[LDA on r²SCAN+rVV10 geometries] free-standing (112) slab of tetragonal (P42/nmc) HfO2 with 8 cation layers, indexed in a 3.6 × 3.6 × 5.2 Å basis, double-sided replacement of oxygen with NH, 3 per side per 36 Å² cell (remark: not checked against measurements; sensitive to the arrangement of H): unsigned vacuum potential jump ΔV_vac between opposite faces = 0.00 eV
[r²SCAN+rVV10] unsupported (-101) nanosheet comprising 8 cationic layers of m-Hf0.5Zr0.5O2 (P21/c), alternating Hf/Zr layers, coverage of 3 NH3 per 35 Å² surface cell on each side (remark: not checked against measurements; some molecules are loosely bound and turn easily; sensitive to the arrangement of H): unsigned vacuum potential jump ΔV_vac between opposite faces = 0.00 eV, change in ionization potential relative to the bare film (from the bulk VBM, averaged over both surfaces) = -1.84 eV
[HSE06 on r²SCAN+rVV10 geometries] polar o-phase (Pca21) ZrO2 (100) film with 6 layers of metal ions and vacuum on both sides, polar axis ∥ c, double-sided H2O adsorption at 2 per 26 Å² per face (remark: not checked against measurements; sensitive to the arrangement of H): unsigned vacuum potential jump ΔV_vac between opposite faces = 0.00 eV, change in ionization potential relative to the bare film (from the bulk VBM, averaged over both surfaces) = -1.52 eV
[r²SCAN+rVV10] self-supporting (112)-cut sheet of tetragonal anatase (I41/amd) TiO2 made up of 6 layers of cations, 4 H2O adsorbed on each surface per 29 Å² cell (remark: not checked against measurements; some molecules are loosely bound and turn easily; sensitive to the arrangement of H): unsigned vacuum potential jump ΔV_vac between opposite faces = 0.00 eV, change in ionization potential relative to the bare film (from the bulk VBM, averaged over both surfaces) = -0.90 eV
[LDA on r²SCAN+rVV10 geometries] free-standing (0001) film of 4 cation layers cut from hexagonal (P-3m1) La2O3, 2×2 slab supercell, top and bottom each binding 7 H2O per 53 Å² cell, (hkl) in the 3.9 × 3.9 × 6.1 Å setting (remark: not checked against measurements; the film left that phase as it relaxed, and what it became depends on the search; the phase may yet survive in DFT; some molecules are loosely bound and turn easily; sensitive to the arrangement of H): unsigned vacuum potential jump ΔV_vac between opposite faces = 0.00 eV
[PBEsol on r²SCAN+rVV10 geometries] unsupported 4-cation-layer slab model of the rutile (P42/mnm) SnO2 (110) surface, 2 by 1 cell, each surface having taken up 1 NH3 for every 43 Å² (remark: not checked against measurements; sensitive to the arrangement of H): unsigned vacuum potential jump ΔV_vac between opposite faces = 0.00 eV
[PBEsol on r²SCAN+rVV10 geometries] isolated AlN(10-10) slab of 6 cation planes built from the P6_3mc wurtzite phase, 2 by 1 cell, each surface having taken up 2 HF for every 31 Å² (remark: not checked against measurements; sensitive to the arrangement of H): unsigned vacuum potential jump ΔV_vac between opposite faces = 0.01 eV